Calculations on CdMgGe2P4 [I-4, No. 82] with HSEsol yield a volume of 22 Å3/atom. With r²SCAN, we obtain for Ga4SnO8 [C2/m] a shear modulus G of 73 GPa and a Young's modulus E of 190 GPa. Calculations on CuRh5Mg6 [Immm, No. 71] with r²SCAN yield a theoretical density of 6.79 g/cm3, a decomposition energy (negative if stable) of -6 meV atom⁻¹, a cohesive energy per atom of 3.89 eV per atom and an electronic density of states at the Fermi level N(EF) of 0.39 per eV per atom. With r²SCAN, we obtain for a (11-22)-oriented surface of Ga3Ti10As3 [P-62m, No. 189] a specific surface energy of 1.9 J/m2. Calculations on Heusler SnFeCo2 with r²SCAN yield a shear modulus G of 85 GPa and a Young's modulus E of 221 GPa. With r2SCAN+rVV10, we obtain for Cu2HgSiTe2S2 [C2] an enthalpy of formation of -0.3 eV per atom. Calculations on MnBa2O4 [I4/mmm, No. 139] with r2SCAN+DMFT at 600 K with no U on the anions, paramagnetic, at long wavelengths yield a long-wavelength refractive index from DMFT of 2.41. Calculations on SrCaCd2O4 [Cmmm] with r2SCAN with independent particles and HSE06's gap yield a difference in optical absorption threshold between polarizations of 0.14 eV, an ion-clamped dielectric constant within the independent-particle approximation (IPA) of 4.45, a maximum theoretical power conversion efficiency (PCE) of a solar absorber layer 500 nm thick of 12.3 % and an abs. coeff. (589 nm) of 0.23 per μm. With HSE06, we obtain for elpasolite GaKRb2F6 a calculated smallest direct band-gap energy Eg,dir of 8.46 eV. Calculations on Y5TlTe4 [I4/m, No. 87] with r²SCAN yield a volume of 30 Å3/atom. Calculations on a (01-11)-oriented surface of Pa2SrO6 [P-3m1, No. 164] with r2SCAN+rVV10 yield a VBM depth below vacuum of 6.5 eV. Calculations on MgCu2SiSe2S2 [Pmn2_1, No. 31] (temperature: 300) with r²SCAN yield a highest principal lattice thermal conductivity (LTC) at 300 K from an r2SCAN phonon BTE calculation of 4.62 W/m-K, a κL (avg., isotopically pure, 300 K, r2SCAN-BTE) of 3.96 W/m-K, a 4-phonon to total scattering rate ratio for heat-carrying modes (phonon BTE, r2SCAN, 300 K) of 13.8 %, a Λ at κ_cum/κL = 0.5 (r2SCAN phonon BTE, 300 K) of 115.8 nm, a lattice thermal conductivity along the a axis at 300 K from the Boltzmann transport equation with r2SCAN of 4.62 W/m-K and a phonon thermal conductivity along b at 300 K from r²SCAN Boltzmann transport calculations of 3.17 W/m-K. With HSE06, we obtain for MgSnAsP [Cc] a calculated energy gap of 1.7 eV. Calculations on CaSi6N8 [Imm2, No. 44] with DD-r2SCANH yield a bandgap difference (lowest direct − fundamental, DD-r2SCANH) of 0.40 eV. With r²SCAN, we obtain for a (101)-oriented surface of Al2AgSc [Pnma, No. 62] a specific surface energy of 1.5 J/m2. With r2SCAN+DMFT at 600 K with a fixed double counting, paramagnetic, with an assumed rate for phonons, we obtain for Mn6Fe7 [R-3m] a ρ(T = 600 K) calculated within DMFT of 112 μΩ cm and a thermopower S (DMFT, PM phase, 600 K) of -6 uV/K.